First-principles data

- tetragonal La2Ir3PdAl4 (P-4m2), Au_Pd defect, substitution level 1/4: r2SCAN density of states within about 0.4 eV of the Fermi energy 0.624 states/eV per atom
- cubic ThGe (Fm-3m), Ga_Ge defect, substitution level 1/16: PBEsol density of states within about 0.4 eV of the Fermi energy 0.446 states/eV per atom
- BaSrPtGe (R3m), Al substituting for Ge, 1 in 7: r2SCAN density of states within about 0.4 eV of the Fermi energy 0.718 states/eV per atom
- Ta3Si2 (P4/mbm), Sn substituting for Si, 1 in 12: r2SCAN density of states within about 0.4 eV of the Fermi energy 0.484 states/eV per atom
- hexagonal Ta2IrGa3 (P63/mmc): GAM density of states within about 0.4 eV of the Fermi energy 0.504 states/eV per atom
- monoclinic ordered PtS0.25Se1.5Te0.25 (Cm): HSE06 (remark: doubtful) density of states within about 0.4 eV of the Fermi energy 0.126 states/eV per atom
- tetragonal SrGaSi (I41md), Ba_Sr defect, substitution level 1/10: HSE03 density of states within about 0.4 eV of the Fermi energy 0.366 states/eV per atom
- tetragonal Sc2InS4 (I41/amd), O_S defect, substitution level 1/16: HISS density of states within about 0.4 eV of the Fermi energy 0.054 states/eV per atom
- cubic CaRhP (P213), S_P defect, substitution level 1/8: r2SCAN+SOC density of states within about 0.4 eV of the Fermi energy 0.297 states/eV per atom
- monoclinic Ti6C3N2 (C2/m): HSE06 density of states within about 0.4 eV of the Fermi energy 0.274 states/eV per atom
- In3BiTe4 (Pmmn), Mg substituting for In (site 2 of 2), 1 in 12: r2SCAN density of states within about 0.4 eV of the Fermi energy 0.406 states/eV per atom
- orthorhombic NbPd2 (Immm), In_Nb defect, substitution level 1/9: r2SCAN density of states within about 0.4 eV of the Fermi energy 0.632 states/eV per atom
- HfW2MoSi7As (Amm2), close pair: r2SCAN+rVV10 density of states within about 0.4 eV of the Fermi energy 0.249 states/eV per atom
- AgCu7 (Cmmm), neutral Cu vacancy (site 3 of 3), 32-atom cell: AM05 density of states within about 0.4 eV of the Fermi energy 0.301 states/eV per atom
- hexagonal Sc3As2Te (P63/mmc), P_Te defect, substitution level 1/8: r2SCAN density of states within about 0.4 eV of the Fermi energy 0.285 states/eV per atom
- B2 PdCu (Pm-3m): PBEsol (remark: doubtful: the average over energy may be far from the value at the Fermi level itself, and can even change the other way) density of states within about 0.4 eV of the Fermi energy 1.144 states/eV per atom
- ScRh2NiB (P4/mmm): LDA density of states within about 0.4 eV of the Fermi energy 0.168 states/eV per atom
- TaPt12In3 (P4/mmm), Zn substituting for In (site 1 of 2), 1 in 6: BEEF-vdW density of states within about 0.4 eV of the Fermi energy 0.549 states/eV per atom
- tetragonal NbSiSe (P4/nmm), Zn_Si defect, substitution level 1/8: rVV10 density of states within about 0.4 eV of the Fermi energy 0.449 states/eV per atom
- YB2C (Pbam): r2SCAN density of states within about 0.4 eV of the Fermi energy 0.189 states/eV per atom
- trigonal Pt3TeSSe4 (P3m1), Cl_Se defect (site 4 of 4), substitution level 1/16: r2SCAN density of states within about 0.4 eV of the Fermi energy 0.265 states/eV per atom
- tetragonal ZrVN2 (P4/mmm): PBEsol density of states within about 0.4 eV of the Fermi energy 0.724 states/eV per atom, spin polarization ratio near the Fermi energy 28.25 %, maximum site-projected spin moment 0.738 μ_B
- Ba3Rh7B2 (C2/m), neutral Rh vacancy (6-fold site), 36-atom cell: r2SCAN+D3(BJ)+SOC density of states within about 0.4 eV of the Fermi energy 0.742 states/eV per atom
- monoclinic HfSe3 (P21/m), Na_Hf defect, 25% Na doping: rVV10 density of states within about 0.4 eV of the Fermi energy 0.276 states/eV per atom